Calculated properties

Crystal  Symmetry  System  observed  Method  Remark  Result
BaNiGa  P63/mmc  -  -  DFT-HSE06  doubtful: it includes the strain energy of another functional's geometry  enthalpy of formation -0.20 eV per atom
C₃Nb₂Ti₂  I4/mmm, no. 139  -  -  MS-B86bl  -  density of electronic states g(E) within roughly 0.2 eV on either side of the Fermi level 0.567 states/eV per atom
vanadium dioxide(R)  -  at a pressure of 5 GPa  VO2 (P21/c) at ambient pressure: band gap = 0.6 eV  DFT-PBEsol  -  calculated bandgap energy 0.00 eV
CoPt₂Sn  P4/mmm, no. 123  constrained to the RhPt₂Sn lattice  -  DFT-r2SCAN  -  density of electronic states g(E) within roughly 0.2 eV on either side of the Fermi level 0.395 states/eV per atom; mean magnitude of the group velocity on the Fermi surface 5.003 10⁵ m/s; near-E_F spin polarization -18.82 %; maximum site-projected spin moment 1.964 Bohr magnetons
AlGaInN₄Y  Pm, no. 6  -  -  PET-OMAD-S (machine-learned potential)  -  cell volume per atom 13.5 A^3/atom
BaFMgSb  P4/nmm, no. 129  -  -  WC  doubtful: it includes the strain energy of another functional's geometry  enthalpy of formation -1.99 eV per atom
Ta2Nb2Pt  Cm  -  -  DFT-PBEsol  -  polycrystalline longitudinal sound velocity 4.738 km/s; transverse elastic wave velocity in the polycrystal 2.341 km/s; elastic-constant Debye temperature T_D 304.2 K
BaCaO₆SnTi  F4̄3m, no. 216  -  -  DFT (LDA)  doubtful: the cell and its end members may not have kept one structure  mixing energy relative to Ba₂TiSnO₆ and Ca₂TiSnO₆ in the Fm3̄m structure 13.52 meV atom⁻¹